Simulation summary

the step in which adsorbed N(CH3)2 and adsorbed O react to give adsorbed CH3NCH2 and adsorbed OH on Ru(0001) was studied in harmonic transition-state theory on rev-vdW-DF2 (remark: this method missed its lab check on barriers), where its base-10 logarithm of the per-site forward rate constant in s⁻¹ at 200 °C and unit coverages equals -0.6, its base-10 logarithm of the per-site forward rate constant in s⁻¹ at 300 °C and unit coverages equals 1.7, its base-10 logarithm of the per-site forward rate constant in s⁻¹ at 400 °C and unit coverages equals 3.4 and its log10 of the site-normalized backward rate constant in s⁻¹ at unit coverages, 300 °C equals 4.5.

acac* + NH3* → Hacac* + NH2* on Mo(321) (Hacac: acetylacetone (enol), acac: acetylacetonate) was studied in harmonic transition-state theory on RPBE//rev-vdW-DF2, where its base-10 logarithm of the per-site forward rate constant in s⁻¹ at 200 °C and unit coverages equals 1.5, its base-10 logarithm of the per-site forward rate constant in s⁻¹ at 300 °C and unit coverages equals 3.3, its base-10 logarithm of the per-site forward rate constant in s⁻¹ at 400 °C and unit coverages equals 4.5 and its log10 of the site-normalized backward rate constant in s⁻¹ at unit coverages, 300 °C equals 1.9.

TiCl4* → TiCl3* + Cl* on Si-terminated C54-TiSi2(111) (8.8 preadsorbed Si/nm²) (surface cell area 1.36 nm²) was studied in harmonic transition-state theory on RPBE//rev-vdW-DF2 (remark: may be too fast, as any rise to the separated fragments isn't counted; the reactant is unbound in this method, so this means little), where its log10 k_fwd (s⁻¹) at 200 °C equals 5.6, its log10 k_fwd (s⁻¹) at 300 °C equals 6.7 and its log10 k_fwd (s⁻¹) at 400 °C equals 7.5.

Within harmonic transition-state theory on rev-vdW-DF2, loss of one H atom from adsorbed CH3CH(CH3)CH3 to the surface, forming CH3CH(CH2)CH3* and H*, on Al-terminated CuAl2(001) (θ phase) (remark: this method missed its lab check on barriers) is found to have a log10 k_fwd (s⁻¹) at 200 °C of -2.1, a log10 k_fwd (s⁻¹) at 300 °C of 0.4, a log10 k_fwd (s⁻¹) at 400 °C of 2.1, a log10 of the site-normalized backward rate constant in s⁻¹ at unit coverages, 300 °C of 3.1 and a log10 of the reaction probability per gas-surface collision at 300 °C of -11.9.

Within harmonic transition-state theory on optB88-vdW//rev-vdW-DF2, the reaction Co(Me-amd)* + O* → Co(CH3NC(CH3)NCH2)* + OH* on Co(0001) (Me-amd: N,N'-dimethylacetamidinate) (remark: the same calculation in rev-vdW-DF2 missed its lab check on barriers) is found to have a base-10 logarithm of the per-site forward rate constant in s⁻¹ at 200 °C and unit coverages of -0.2, a base-10 logarithm of the per-site forward rate constant in s⁻¹ at 300 °C and unit coverages of 2.0, a base-10 logarithm of the per-site forward rate constant in s⁻¹ at 400 °C and unit coverages of 3.6 and a log10 of the site-normalized backward rate constant in s⁻¹ at unit coverages, 300 °C of 1.0.

the surface reaction COH* → CO* + H* on the Si-terminated MnP-type RhSi(011) surface (axes b < a < c) was studied in harmonic transition-state theory on rev-vdW-DF2 (remark: this method missed its lab check on barriers), where its log10 k_fwd (s⁻¹) at 200 °C equals 11.1, its log10 k_fwd (s⁻¹) at 300 °C equals 11.4, its log10 k_fwd (s⁻¹) at 400 °C equals 11.6 and its log10 of the site-normalized backward rate constant in s⁻¹ at unit coverages, 300 °C equals -2.1.

Within harmonic transition-state theory on rev-vdW-DF2, the reaction IrH(PF3)3* → IrH(PF3)2* + PF3* on Al/Ir-terminated IrAl(110) (remark: this method missed its lab check on barriers; the barrier may be too low, as DFT didn't follow the whole path) is found to have a log10 k_fwd (s⁻¹) at 200 °C of 4.9, a log10 k_fwd (s⁻¹) at 300 °C of 6.4, a log10 k_fwd (s⁻¹) at 400 °C of 7.5 and a log10 of the site-normalized backward rate constant in s⁻¹ at unit coverages, 300 °C of -0.8.

Within harmonic transition-state theory on r²SCAN+rVV10//rev-vdW-DF2, the reaction cyclo[CH(O)CHCHCHCH]* → (Cp)* + O* on Ir(211) (remark: the same calculation in rev-vdW-DF2 missed its lab check on barriers) is found to have a log10 k_fwd (s⁻¹) at 200 °C of 0.8, a log10 k_fwd (s⁻¹) at 300 °C of 3.0, a log10 k_fwd (s⁻¹) at 400 °C of 4.5 and a log10 of the site-normalized backward rate constant in s⁻¹ at unit coverages, 300 °C of -6.1.

Within harmonic transition-state theory on r²SCAN+rVV10//rev-vdW-DF2, the reaction Ru(tmm)(CO)2* → Ru(tmm)(CO)* + CO* on Ru/Si-terminated CsCl-type RuSi(110) (tmm: trimethylenemethane) (remark: the same calculation in rev-vdW-DF2 missed its lab check on barriers) is found to have a log10 k_fwd (s⁻¹) at 200 °C of 8.5, a log10 k_fwd (s⁻¹) at 300 °C of 9.3, a log10 k_fwd (s⁻¹) at 400 °C of 9.8 and a log10 of the site-normalized backward rate constant in s⁻¹ at unit coverages, 300 °C of 5.2.

the reaction Ti(CH3)* → Ti* + CH3* on N/Ti-terminated TiN(100) was studied in harmonic transition-state theory on rev-vdW-DF2 (remark: this method missed its lab check on barriers), where its log10 k_fwd (s⁻¹) at 200 °C equals 0.5, its log10 k_fwd (s⁻¹) at 300 °C equals 2.8, its log10 k_fwd (s⁻¹) at 400 °C equals 4.3 and its log10 of the site-normalized backward rate constant in s⁻¹ at unit coverages, 300 °C equals 10.7.

the Langmuir–Hinshelwood step WOF4* + SiH3* → WOF3* + SiH3F* on W(110) was studied in harmonic transition-state theory on optB88-vdW//rev-vdW-DF2 (remark: the same calculation in rev-vdW-DF2 missed its lab check on barriers), where its base-10 logarithm of the per-site forward rate constant in s⁻¹ at 200 °C and unit coverages equals 7.2, its base-10 logarithm of the per-site forward rate constant in s⁻¹ at 300 °C and unit coverages equals 8.3, its base-10 logarithm of the per-site forward rate constant in s⁻¹ at 400 °C and unit coverages equals 9.0 and its log10 of the site-normalized backward rate constant in s⁻¹ at unit coverages, 300 °C equals -0.7.

Within harmonic transition-state theory on r²SCAN+rVV10//rev-vdW-DF2, the reaction Mo(Cp)* → Mo(cyclo[CCHCHCHCH])* + H* on Si-terminated Mo3Si(110) (remark: the same calculation in rev-vdW-DF2 missed its lab check on barriers) is found to have a log10 k_fwd (s⁻¹) at 200 °C of -4.6, a log10 k_fwd (s⁻¹) at 300 °C of -1.7, a log10 k_fwd (s⁻¹) at 400 °C of 0.4 and a log10 of the site-normalized backward rate constant in s⁻¹ at unit coverages, 300 °C of 3.3.

the reaction Zr(N(CH3)2)(Cp)* → Zr(N(CH3)2)* + (Cp)* on Si-terminated ZrSi2(021) (axes c < a < b) was studied in harmonic transition-state theory on r²SCAN+rVV10//rev-vdW-DF2 (remark: the same calculation in rev-vdW-DF2 missed its lab check on barriers; the barrier may be too low, as DFT didn't follow the whole path; a much lower path may exist), where its log10 k_fwd (s⁻¹) at 200 °C equals -5.6, its log10 k_fwd (s⁻¹) at 300 °C equals -2.0, its log10 k_fwd (s⁻¹) at 400 °C equals 0.5 and its log10 of the site-normalized backward rate constant in s⁻¹ at unit coverages, 300 °C equals 5.6.

hydrogen transfer from adsorbed NH2 to the N-terminated ε-TaN(10-11) surface to form adsorbed NH was studied in harmonic transition-state theory on rev-vdW-DF2 (remark: this method missed its lab check on barriers), where its log10 k_fwd (s⁻¹) at 200 °C equals 4.3, its log10 k_fwd (s⁻¹) at 300 °C equals 5.8, its log10 k_fwd (s⁻¹) at 400 °C equals 6.9 and its log10 of the site-normalized backward rate constant in s⁻¹ at unit coverages, 300 °C equals -1.0.

Within harmonic transition-state theory on rev-vdW-DF2, the reaction NbI5* + H* → NbI4* + HI* on Si-terminated NbSi2(10-12) (remark: this method missed its lab check on barriers; further bonds break past the saddle) is found to have a base-10 logarithm of the per-site forward rate constant in s⁻¹ at 200 °C and unit coverages of -1.2, a base-10 logarithm of the per-site forward rate constant in s⁻¹ at 300 °C and unit coverages of 1.3 and a base-10 logarithm of the per-site forward rate constant in s⁻¹ at 400 °C and unit coverages of 3.1.

the reaction CCCCC* → CCC* + C2* on Si-terminated tetragonal MoSi2(112) was studied in harmonic transition-state theory on rev-vdW-DF2 (remark: this method missed its lab check on barriers; the surface itself rearranges), where its log10 k_fwd (s⁻¹) at 200 °C equals -7.5, its log10 k_fwd (s⁻¹) at 300 °C equals -3.8, its log10 k_fwd (s⁻¹) at 400 °C equals -1.2 and its log10 of the site-normalized backward rate constant in s⁻¹ at unit coverages, 300 °C equals 2.1.

Within harmonic transition-state theory on RPBE//rev-vdW-DF2, CHCH(C)O(a) → CHCHO(a) + C(a) on the rhodium (211) surface is found to have a log10 k_fwd (s⁻¹) at 200 °C of 9.0, a log10 k_fwd (s⁻¹) at 300 °C of 9.8, a log10 k_fwd (s⁻¹) at 400 °C of 10.3 and a log10 of the site-normalized backward rate constant in s⁻¹ at unit coverages, 300 °C of -1.1.

Within harmonic transition-state theory on optB88-vdW//rev-vdW-DF2, the reaction Al(CH3)3* → Al(CH3)2* + CH3* on Al/Ni-terminated NiAl(110) precovered with 4.3 CO per nm² (surface cell area 0.94 nm²) (remark: the same calculation in rev-vdW-DF2 missed its lab check on clean surfaces' barriers; may be too fast, as any rise to the separated fragments isn't counted) is found to have a log10 k_fwd (s⁻¹) at 200 °C of 10.4, a log10 k_fwd (s⁻¹) at 300 °C of 10.8, a log10 k_fwd (s⁻¹) at 400 °C of 11.1 and a log10 of the reactive sticking probability at 300 °C, assuming no blocking by the layer of 0.0.

Within harmonic transition-state theory on rev-vdW-DF2, the reaction NiCl2* + Si* → NiCl* + SiCl* on Ni/Si-terminated NiSi(111) (remark: this method missed its lab check on barriers) is found to have a base-10 logarithm of the per-site forward rate constant in s⁻¹ at 200 °C and unit coverages of 7.1, a base-10 logarithm of the per-site forward rate constant in s⁻¹ at 300 °C and unit coverages of 8.1, a base-10 logarithm of the per-site forward rate constant in s⁻¹ at 400 °C and unit coverages of 8.8 and a log10 of the site-normalized backward rate constant in s⁻¹ at unit coverages, 300 °C of 4.9.

the reaction AlH(CH3)F* → AlHF* + CH3* on Al-terminated Al3Ta(110) was studied in harmonic transition-state theory on rev-vdW-DF2 (remark: this method missed its lab check on barriers), where its log10 k_fwd (s⁻¹) at 200 °C equals 4.1, its log10 k_fwd (s⁻¹) at 300 °C equals 5.7, its log10 k_fwd (s⁻¹) at 400 °C equals 6.8, its log10 of the site-normalized backward rate constant in s⁻¹ at unit coverages, 300 °C equals 11.1 and its log10 of the reaction probability per gas-surface collision at 300 °C equals 0.0.

the elementary step Hf(HI)(NH)* → Hf(NH)* + HI* on HfN(100) with mixed Hf/N termination was studied in harmonic transition-state theory on optB88-vdW//rev-vdW-DF2 (remark: the same calculation in rev-vdW-DF2 missed its lab check on barriers; the program warned about an electronic state; freeing the products takes more than this barrier; a reactant or product has no intact minimum; further bonds break past the saddle), where its log10 k_fwd (s⁻¹) at 200 °C equals 8.3, its log10 k_fwd (s⁻¹) at 300 °C equals 9.1 and its log10 k_fwd (s⁻¹) at 400 °C equals 9.6.

the bond-breaking step that turns adsorbed SiClI3 into adsorbed SiI3 plus chlorine adatom on Co/Si-terminated CoSi(100) was studied in harmonic transition-state theory on rev-vdW-DF2 (remark: this method missed its lab check on barriers; an adsorbate has partly split), where its log10 k_fwd (s⁻¹) at 200 °C equals 1.0, its log10 k_fwd (s⁻¹) at 300 °C equals 3.0 and its log10 k_fwd (s⁻¹) at 400 °C equals 4.5.

Within harmonic transition-state theory on rev-vdW-DF2, the dissociation of adsorbed HCl into adsorbed Cl and H on Si-terminated CoSi2(111) (remark: this method missed its lab check on barriers) is found to have a log10 k_fwd (s⁻¹) at 200 °C of 10.7, a log10 k_fwd (s⁻¹) at 300 °C of 10.9, a log10 k_fwd (s⁻¹) at 400 °C of 11.1, a log10 of the site-normalized backward rate constant in s⁻¹ at unit coverages, 300 °C of 3.0 and a log10 of the reaction probability per gas-surface collision at 300 °C of -1.3.

Within harmonic transition-state theory on RPBE//rev-vdW-DF2, the reaction Ti(CH3)2Cp2* → Ti(cyclo[CCHCHCHCH])(CH3)2(Cp)* + H* on Al-terminated Al3Ti(110) precovered with 2.7 CH3CH(CH2)CH3 per nm² (1.87 nm² cell) (remark: the program warned about an electronic state; an adsorbed state may be short-lived; it may split as it lands; the barrier may be too high, as the path starts above the reactants' lowest state; may be too fast, as any rise to the separated fragments isn't counted; the reactant is unbound in this method, so this means little) is found to have a log10 k_fwd (s⁻¹) at 200 °C of -8.8, a log10 k_fwd (s⁻¹) at 300 °C of -5.1 and a log10 k_fwd (s⁻¹) at 400 °C of -2.5.